Simulation summary

| Crystal | Space group | System | Functional | Remark | Base-10 logarithm of the permeability in atoms per meter per second at 100 °C | Base-10 logarithm of the permeability in atoms per meter per second at 400 °C | Base-10 logarithm of the permeability in atoms per meter per second at 800 °C |
|---|---|---|---|---|---|---|---|
| Ti2AlN | P63/mmc | O migration by the interstitial mechanism, in the fastest direction, within the (001) plane, under 1 bar of O2, as if the solution stayed dilute and no compound formed | r²SCAN+rVV10 + harmonic transition-state theory on rescaled r²SCAN geometries and vibrations | not checked against measurements; one saddle of the network is mostly a move of host atoms, with an assumed prefactor; beyond the dilute limit, so only a formal value | 47.0 | 34.0 | 28.1 |